First-principles data

Q: What does SCAN+rVV10 give for Sn substituting for Mg in AlB2-type MgB2 (P6/mmm) (1 in 24) (remark: doubtful: it includes the strain energy of another functional's geometry)?
A: The energy of substitution is 2.36 eV.

Task: estimate the r2SCAN+rVV10 result for SnSSe (C2/c) (remark: doubtful).
Answer: electron effective mass 0.41 m_0

Q: What does PBEsol give for a neutral lanthanum-site vacancy in KLaSiSe$_4$ (P2$_1$) (28-atom cell)?
A: The calculated widest gap in the density of states around E$_F$ is 1.287 eV and the calculated E$_{gap}$ (HOMO-LUMO) is 0.000 eV.

Q: What does r²SCAN give for an iron dopant on a zinc site (site 1 of 3) in CdZn$_5$Se$_6$ (C222) (1 in 10)?
A: The energy of substitution is 1.19 eV.

Q: What does HSE06 give for Nb$_6$Mn$_5$Ru (Immm)?
A: The density of states within about 0.4 eV of the Fermi energy is 0.290 states/eV per atom.

Q: What does PBEsol give for the (101) facet of Zr$_4$Ag (I4/mmm) (9.4 Å film)?
A: The electron work function is 3.51 eV.

Task: estimate the r²SCAN result for a neutral oxygen interstitial in TaW$_3$MoN$_5$ (P3m1) (40-atom cell).
Answer: largest displacement magnitude among host-lattice atoms 0.715 Å

Task: estimate the r²SCAN result for YTlGeBr$_6$ (P312).
Answer: volume 36.2 Å³/atom

Task: estimate the rVV10 result for a strontium dopant on a lanthanum site (next to 8 Ge and 4 Pt) in La$_2$PtGe$_3$ (Pmm2) (1 in 8) (remark: doubtful: it includes the strain energy of another functional's geometry).
Answer: energy of substitution 0.55 eV

Task: estimate the PBEsol result for a neutral copper-site vacancy (next to 2 Au, 6 Cu and 4 Pt) in Pt$_2$AuCu$_5$ (I4/mmm) (32-atom cell, from the pure elements).
Answer: energy of formation 1.35 eV

Task: estimate the HSE06 result for a (010) slab of CrRh$_2$ (about 14 Å thick ({10-10} on the underlying hexagonal axes), with Ir for the outermost Rh).
Answer: density of states within about 0.2 eV of the Fermi energy 0.894 states/eV per atom

Q: What does r2SCAN+D4 give for a neutral gallium-site vacancy (next to 1 In and 3 Se) in InGa$_2$TeSe$_2$ (P3m1) (48-atom cell)?
A: The largest single-site spin moment (m$_{max}$) is 0.084 Bohr magnetons.